1. [Co(C3H2O4)2(H2O)2]− in water, octahedral, singlet, ligand bound by 4 carboxyl O; ligand, in any protonation state: malonate: ωB97M-V/SMD//B3LYP-D4 with no outer waters intrinsic atomic orbital charge on Co 1.46 e, mean intrinsic atomic orbital charge per malonate ligand -1.40 e, mean intrinsic atomic orbital charge per water ligand 0.17 e, intrinsic atomic orbital charge on the most positive H 0.442 e